First-principles data

Ag$_{2}$Zn$_{3}$Al$_{4}$ [#156] by DFT-r2SCAN → reflectivity at 450 nm 91 %, reflectivity at 550 nm 91 %, reflectivity at 633 nm 90 %, reflectivity at 650 nm 90 %
ScRhCuGa [#216] by DFT-r2SCAN → reflectivity at 450 nm 40 %, reflectivity at 550 nm 39 %, reflectivity at 633 nm 50 %, reflectivity at 650 nm 51 %
MgNiGe$_{3}$ [#65] by DFT-r2SCAN → reflectivity at 450 nm 53 %, reflectivity at 550 nm 53 %, reflectivity at 633 nm 55 %, reflectivity at 650 nm 56 %
YPdAg2 [I4/mmm] by DFT-r2SCAN → reflectivity at 450 nm 45 %, reflectivity at 550 nm 50 %, reflectivity at 633 nm 52 %, reflectivity at 650 nm 53 %